Calculations on P substituting for Se in Pd3Se2 (R3) (1 in 14) with optB88-vdW yield a density of states within about 0.4 eV of the Fermi level of 0.422 states/eV per atom. With r2SCAN meta-GGA, we obtain for the Pt(Pd)^{×} defect in trigonal Pt3Pd3GeSi2 (P3) (27-atom cell) a density of states within about 0.4 eV of the Fermi level of 0.205 states/eV per atom. With r2SCAN meta-GGA, we obtain for the Ga(Sn) defect (next to 3 Ag and 6 Lu) in trigonal LuAgSn (P31m) (1 in 9) a density of states within about 0.4 eV of the Fermi level of 0.226 states/eV per atom. Calculations on the v(Ir)^{×} defect in orthorhombic La3IrAu (Cmcm) (30-atom cell) with r2SCAN meta-GGA yield a density of states within about 0.4 eV of the Fermi level of 1.030 states/eV per atom.